Computed values

Calculations on marcasite-type ruthenium diarsenide in Pnnm (uniaxial strain ∥ [010]: +1.5%, transverse dimensions constant) with PBE+SOC (remark: doubtful) yield a directional harmonic mean hole mass ⟨1/m_h*⟩⁻¹ of 0.290 m_e.

Calculations on the sodium calcium lanthanum chloride NaCaLaCl6 in P312 with AM05 yield a directional harmonic mean hole mass ⟨1/m_h*⟩⁻¹ of 1.496 m_e, a shear modulus (VRH average) of 10.61 GPa, a Young's modulus (Voigt–Reuss–Hill average) of 28.35 GPa, an elastic stiffness c11 of 41.70 GPa and an elastic stiffness c12 of 23.48 GPa.

With DFT-LDA, we obtain for δ-MgB2H8 (biaxial ε_∥ = -0.5%, (100) plane) a directional harmonic mean hole mass ⟨1/m_h*⟩⁻¹ of 1.903 m_e.

With GLLB-SC, we obtain for Sn2SiGeO8 in Immm a directional harmonic mean hole mass ⟨1/m_h*⟩⁻¹ of 1.593 m_e.

Calculations on HfSnSi2O8 in I-4m2 with mBJ yield a directional harmonic mean hole mass ⟨1/m_h*⟩⁻¹ of 3.040 m_e.

With r2SCAN meta-GGA, we obtain for NbFeSb (niobium iron antimonide) in F-43m a directional harmonic mean hole mass ⟨1/m_h*⟩⁻¹ of 0.922 m_e, a shear modulus (VRH average) of 88.80 GPa, a Young's modulus (Voigt–Reuss–Hill average) of 228.8 GPa, an elastic stiffness c11 of 342.2 GPa and an elastic stiffness c12 of 98.55 GPa.

With r2SCAN meta-GGA, we obtain for the magnesium zinc oxide Mg2ZnO3 in P-3m1 (biaxial ε_∥ = +2%, (0001) plane) (remark: doubtful) a directional harmonic mean hole mass ⟨1/m_h*⟩⁻¹ of 2.968 m_e.

With DFT (PBEsol), we obtain for Hf3SnO8 in P-4m2 (at 2 GPa) (remark: doubtful) a directional harmonic mean hole mass ⟨1/m_h*⟩⁻¹ of 1.589 m_e.